Calculated properties

[GGA-PBEsol] LiBiTi2O6 (P4mm): lowest optical phonon frequency at Γ (imaginary shown as negative) = 56.44 cm^-1, orientationally averaged electronic relative permittivity εr,∞ = 5.434, n_avg (long-wavelength limit, mean over directions) = 2.331, double refraction (ne − no) = -0.061
[GGA-PBEsol] Lu2InS (R-3m): density of electronic states g(E) within roughly 0.2 eV on either side of the Fermi level = 0.394 states/eV per atom, ⟨vF⟩ = 5.633 10⁵ m/s, Voigt–Reuss–Hill shear modulus = 41.99 GPa, Young's modulus (Voigt–Reuss–Hill average) = 107.3 GPa, elastic modulus C11 = 135.2 GPa, elastic modulus C12 = 35.30 GPa
[GGA-PBEsol] ZrWC (P-62m, hexagonal): V/N = 13.2 Å3/atom
[r²SCAN] TiZrSn2Sb2 (P4mm): ΔHf = -0.40 eV per atom
[r²SCAN] KCa2InCl6 (R3, rhombohedral): static relative permittivity = 12.0
[PBEsol+SOC] YGaSi2 (P4/mmm, tetragonal), fixed YGaAl2 cell (remark: doubtful): ⟨vF⟩ = 6.879 10⁵ m/s
[r²SCAN] Al3B2As5 (R3m), +1.2% biaxial strain in the (10-10) plane: lowest optical phonon frequency at Γ (imaginary shown as negative) = 57.45 cm^-1
[r²SCAN] ordered Ba0.5Sr0.5ICl (R3m, rhombohedral) (remark: doubtful: the cell and its end members may not have kept one structure): mixing energy relative to BaSrCl4 and BaSrI4 in the R-3m structure = 81.14 meV per atom
[DFT-LDA] Ca2MoSeO8 (I-4, tetragonal): bulk modulus K = 100 GPa
[HSE] Mg2Rh (C2/c, monoclinic): elastic-constant Debye temperature TD = 306.6 K
[vdW-DF-cx] ScInAl2N4 (C2/m) (remark: doubtful): hole conductivity effective mass (directional harmonic mean) = 0.541 m_e
[GGA-PBEsol] LaNi2Ga2 (I4/mmm, tetragonal): density of electronic states g(E) within roughly 0.2 eV on either side of the Fermi level = 0.862 states/eV per atom